Calculated properties

aminated monoclinic-phase HfO2(001) surface with 3.8 nm⁻² bridging NH2 plus 3.8 nm⁻² bridging OH, band of the bend of OH bonded to two Hf (the highest in wavenumber of 3 such; one mode per cell) at the reacting site after the step N-H* + MoO2Cl2 → N-MoO2Cl* + HCl, cell area 1.1 nm²; r2SCAN+rVV10 (remark: not checked against measurements; the product may have lower forms); IR intensity per cell with the field normal to the surface: 0.3 km/mol
monoclinic Hf0.5Zr0.5O2, space group P21/c, doped with barium (3.12% of cation sites) and containing 1.56% compensating oxygen vacancies, in-plane cell vectors of the polar phase's (001) plane scaled by 0% biaxial strain, own orientation of lowest energy, one special quasi-random Zr16Hf15BaO63 cell; r2SCAN+rVV10; Q_Bader(Hf), mean: 2.71 e
Zn at the Mo(110)/Si-terminated 3C-SiC(111) coincidence interface, one impurity atom per 0.84 nm², near-coincidence match of 6:5 surface cells, in-plane rotation 19.5°, misfit accommodated by straining SiC 2.3% and 0.2%; DFT-PBEsol (remark: the same calculation in r2SCAN missed its lab check; an idealized interface, with no sites tried inside the SiC); Rice-Wang change in work of separation per solute atom, solute on the Mo fracture surface (negative if embrittling): -1.18 eV
gaseous MoCl4(NEtMe), name: tetrachloro(ethylmethylamido)molybdenum; G0W0@ωB97X-D3(BJ)//ωB97X-D3(BJ) (remark: not checked against measurements); IE of occupied level 13, numbered from the top with degenerate levels merged: 13.8 eV; IE of occupied level 14, numbered from the top with degenerate levels merged: 14.0 eV; IE of occupied level 15, numbered from the top with degenerate levels merged: 14.4 eV; IE of occupied level 16, numbered from the top with degenerate levels merged: 15.3 eV; IE of occupied level 17, numbered from the top with degenerate levels merged: 15.6 eV; IE of occupied level 18, numbered from the top with degenerate levels merged: 16.5 eV
Hf at the Σ13 (510)[001] symmetric tilt grain boundary in bcc Mo, one solute atom per 0.76 nm²; DFT-PBEsol (remark: only its sign in r2SCAN was checked against measurements); ΔW_sep per solute atom (Rice-Wang), solute at the most stable site of either fracture surface, negative for embrittlement: 0.14 eV
zinc-blende gallium monoarsenide, Ti interstitial defect, +2 charge state, spin-1, near-C_3v symmetry; hybrid DFT (HSE06); total net spin on arsenic atoms: 0.24 electrons; total net spin on gallium atoms: 0.13 electrons; total net spin on titanium atoms: 1.63 electrons
reaction CuO(Cp)* → CuO* + (Cp)* on Cu(111); rev-vdW-DF2 (remark: this method missed its lab check); reaction barrier measured from the adsorbed reactant: 0.61 eV
a-InGaZnO (In:Ga:Zn = 2:3:1), Zn atom (bonded to 4 O; 2.33 Å from the defect) at interstitial H (charge -1; as a hydroxyl; nearest metals Zn at 2.3 Å, Ga at 2.5 Å, In at 2.7 Å, In at 3.0 Å and Ga at 3.1 Å); HSE06 on r2SCAN geometries (remark: such values missed their lab check; a learned potential made the glass; it may ionize in a larger cell; metals trap two of the electrons, and in HSE06 such forms are almost never as stable as charge +1; includes a lasting rearrangement of the glass); ⁶⁷Zn NMR quadrupolar coupling parameter C_Q: 41.6 MHz
interstitial F at the coherent interface of C54 TiSi2(001) with O-terminated α-quartz SiO2(0001), 0.59 nm² per solute atom, 1:1 coincidence of surface unit cells, 0.1° in-plane rotation, strain in SiO2 of -2.9% and -3.4%, a-axis shortest and c-axis longest; DFT (r2SCAN) (remark: this method missed its lab check; an idealized interface, with no sites tried inside the SiO2; the fracture surfaces are metastable; the host has moments that may be an artifact; the conductor would break within itself first; the bare oxygen-rich face may have a lower form); Rice-Wang strengthening energy per solute atom (positive = strengthening, negative = embrittling), solute remaining on the TiSi2 surface: -1.84 eV; change in work of separation per unit area, solute on the TiSi2 fracture surface: -0.50 J/m2
SiH3N(CH3)2* splitting into N(CH3)2* and SiH3* on the (112) facet of tetragonal MoSi2, Si-terminated, with 5.6 I per nm² preadsorbed, surface cell area 1.24 nm²; harmonic transition-state theory on r2SCAN+rVV10//rev-vdW-DF2 (remark: the same calculation in rev-vdW-DF2 missed its lab check on clean surfaces' barriers; the surface itself rearranges; the layer rearranges into a higher form than its reference, and a lower one may exist; the search may have missed a lower arrangement of the layer; may be too fast, as any rise to the separated fragments isn't counted); log10 of the rate constant of the forward reaction in s⁻¹ at 200 °C: -1.4; log10 of the rate constant of the forward reaction in s⁻¹ at 300 °C: 1.1; log10 of the rate constant of the forward reaction in s⁻¹ at 400 °C: 2.9; log10(reaction probability per collision from the gas) at 300 °C, site blocking by the layer ignored: -13.6
pristine C54 TiSi2(001), surface Ti atom (bonded to 7 Si, and to N of the adsorbate; 0.1 Å above the adsorbate-free surface's top heavy atom; one of 2 alike) beside intact adsorbed Zr(NMe2)4, adsorbed at a surface density of 0.64 × 10¹⁴ per cm²; r2SCAN on r2SCAN+rVV10 geometries (remark: the thin slab distorts; the surface is metastable, as it has a lower form; a bond of the surface opens); Bader effective charge of titanium in the ground state: 1.36 e; net Bader charge of the core-ionized titanium atom, core-hole charge included: 0.96 e; spread of the Ti 2p3/2 initial-state shifts across like atoms (highest minus lowest): 0.08 eV
hydroxyl-covered m-ZrO2(-111) with terminal OH at 2.3/nm², bridging OH at 2.3/nm² and H2O at 2.3/nm², surface O atom (bonded to Zr, and to Si of the adsorbate; accepting an H bond from O; 0.3 Å below the adsorbate-free surface's top heavy atom) beside the adsorbed product of the step O-H* + SiH3(NiPr2) → O-SiH3* + HNiPr2, adsorbed at a surface density of 0.75 × 10¹⁴ per cm²; r2SCAN ΔSCF on r2SCAN+rVV10 geometries (remark: its lab check passed, but had no case like this; the product may have lower forms); EB(O 1s) (adsorbate-free surface E_vac = 0, calibrated to one experimental line): 535.52 eV; O 1s relative binding energy (substrate line set to zero): 1.02 eV; O 1s BE shift from the substrate line (initial-state part only): 0.12 eV; ΔBE_final(O 1s) vs. substrate peak: 0.90 eV
Si4O5N2-covered Si(001), O atom (bonded to 2 Si at 1.65 to 1.67 Å with an angle of 143°; 2.4 Å from the defect's centre; 0.4 Å into the Si from the interface) at interstitial H (charge 0; spin moment 1 μB; at the interface) in a stack; PBEsol ΔSCF on HSE06 geometries (remark: atoms' shifts narrowly missed their lab check; one small model of the interface; atoms move off their sites); initial-state O 1s binding energy shift relative to the same atom in the defect-free structure: 0.34 eV; ΔEB^final(O 1s), screening term only, vs. the same atom without the defect: -0.10 eV
ZnO (zinc monoxide) (P63mc, hexagonal), interstitial sodium at an a-type threading edge dislocation (TED), Burgers vector 1/3⟨11-20⟩, line along [0001], glide plane (1-100), core structure: 8 ring, one defect per 10.4 Å of line; HSE06 on r2SCAN geometries (remark: not checked against measurements); lowest-formation-energy charge state in the dislocation core, EF at midgap: 1 e; equilibrium charge state q in the bulk for EF = E_VBM + Eg/2: 1 e
tungsten-doped cubic SrTiO3 (space group Pm-3m), 3.7% Ti-site substitution, 6.2×10²⁰ cm⁻³, periodic array of neutral dopants, at the undoped r2SCAN lattice, site symmetry m-3m; DFT (r2SCAN) (remark: not checked against measurements; the moment in the relaxation may come from a coarse k-mesh); net magnetisation per impurity atom: 0.29 μB
ordered Hf0.5Zr0.5O2 (Pc, monoclinic), W-on-Hf substitution adjacent to a Ga-on-Hf substitution, polar orthorhombic phase, Hf and Zr in alternate (001) planes, charge -1, spin 1, about C1 symmetry, nucleus: W with 7 O at 1.99 to 2.30 Å, part of the defect and with the most spin; hybrid DFT (HSE06) (remark: transition-metal guests' couplings missed their lab check; much of the isotropic part may be the PAW potential's error; the PAW potential made test molecules' isotropic parts too large; the orbital term is left out, and may be large; the isotropic part lacks core polarization; in a test radical the isotropic part was over 25% off the all-electron value); ¹⁸³W hyperfine tensor principal value of smallest magnitude: -163 MHz; ¹⁸³W A-tensor principal component with the second-largest absolute value: -191 MHz; tungsten-183 hyperfine interaction tensor eigenvalue of greatest magnitude: -195 MHz